Computed values

Crystal  Symmetry  System  Theory  Remark  Result  lab value
SnCaSr2Te4  P2/m  substitutional Al on the Sn site, substituted fraction x = 1/4  r2SCAN meta-GGA  -  substitution energy E_sub 0.83 eV  -
Mg2Cd2Hg4Te7Se  I4mm  -  PET-OMat-S (machine-learned potential)  -  G_Hill 16.95 GPa; Young's modulus (Voigt–Reuss–Hill average) 44.87 GPa; highest zone-center phonon frequency of the computed cell 205.5 cm-1; VRH Poisson's ratio 0.324; longitudinal acoustic velocity (polycrystalline average) 2.934 km/s; polycrystalline transverse sound velocity 1.498 km/s  -
CaCu2Al  R-3m  -  SOGGA  -  mean density of states in a window of roughly ±0.4 eV centred on EF 0.441 states/eV per atom  -
GaNiFe6N2  Fm-3m  neutral Ni antisite on the Ga site, 40-atom supercell, referenced to the pure elements  HSE06 hybrid DFT  doubtful: it includes the strain energy of another functional's geometry  formation enthalpy -0.79 eV  -
In6Al2P5As3  P1  Sn substituting for P (site 3 of 5), 1 in 10  DD-RSH-CAM  doubtful  total magnetic moment per cell 0.000 μ_B; maximum atom-resolved spin moment 0.000 μ_B  -
AuSnSb  P213  Ge substituting for Sb, 1 in 8  HSE06 hybrid DFT  -  substitution energy E_sub 0.51 eV  -
Ni8TiHf  P4/m  -  DFT-LDA  -  formation energy -0.35 eV atom⁻¹  -
Bi2Te2Se  C2/m  -  r2SCAN+D3(BJ)  -  lattice parameter a 7.454 angstrom; unit cell dimension b 4.302 angstrom; lattice constant c 10.58 angstrom; mass density 7.575 g/cm3; average nearest-neighbour interatomic distance 3.051 angstrom; average distance d_avg from Se to the 6 nearest atoms 3.096 angstrom  Bi2Te2Se (kawazulite, R-3m): density = 7.5 g/cm³
Pd2Mg4Ca(0 0 1) surface  P42/mnm  slab thickness = 6.6 Å  MACE-MPA-0 (machine-learned potential)  -  surface energy per unit area 0.84 J m-2  -
Ga3In4Sb7  R3  neutral Ga monovacancy, periodic cell with 28 atoms  HSE06 hybrid DFT  -  computed largest energy gap near the Fermi level 0.343 eV; computed energy separation between the highest filled and lowest empty states 0.000 eV  -
Ni2CaP4(1 0 0) surface  Fddd  slab thickness = 6.4 Å  r2SCAN+rVV10  -  workfunction 4.37 eV  -
rocksalt aluminum nitride  -  substitutional As on the N site, substituted fraction x = 1/27  r2SCAN meta-GGA  -  substitution energy E_sub 9.09 eV  -
Hg5Se3Te2  Imm2  -  r2SCAN+D4  -  formation energy -0.21 eV atom⁻¹  -
scandium niobate (ScNbO4)  C2/m  (1 1 0) surface, slab thickness = 7.4 Å  DFT (PBEsol)  -  valence band maximum below the vacuum level 7.06 eV  -
ScRu3Sn2  P-3m1  -  r2SCAN meta-GGA  -  lattice parameter a 4.516 angstrom; lattice constant c 11.04 angstrom  -
GaInAg2Te4  I-42m  -  DFT (PBEsol)  -  lowest ω_opt(Γ) (< 0 if imaginary) 33.25 cm-1  -
Zr3SeS  Cmcm  -  DFT (PBEsol)  -  volume 19.8 Å^3/atom  -
SrMg4Zn  Pmma  neutral Sr-on-Mg antisite (next to 8 Mg, 2 Sr and 2 Zn), 24-atom cell  SCAN  -  mean density of states in a window of roughly ±0.4 eV centred on EF 0.484 states/eV per atom  -
Zn2CdO3  Pm  neutral Cd monovacancy (site 1 of 2), periodic cell with 24 atoms  DSH  doubtful  computed largest energy gap near the Fermi level 1.579 eV  -
Rh8In  I4/mmm  (110) surface, 11.5 Å film  DFT-LDA  -  mean density of states in a window of roughly ±0.2 eV centred on EF 1.600 states/eV per atom  -
Mo3NbTa4  Pmmm  neutral O interstitial, periodic cell with 32 atoms  HSE12  -  mean density of states in a window of roughly ±0.4 eV centred on EF 0.604 states/eV per atom  -
TlK2Cl3  Immm  neutral Tl antisite on the K site, 30-atom supercell, referenced to the pure elements  MACE-MPA-0 (machine-learned potential)  -  formation enthalpy 1.86 eV  -
Pb6SSe3Te2  P4mm  neutral S antisite on the Se site (site 3 of 3), 24-atom supercell, referenced to the pure elements  HSE06 hybrid DFT  -  formation enthalpy 0.19 eV  -
TaPd6Cu5  Cmmm  -  r2SCAN meta-GGA  -  formation energy -0.25 eV atom⁻¹  -